- Al2PSb [R3m], (11-20) surface, 16.6 Å film: DFT-PBE VBM depth below vacuum 4.74 eV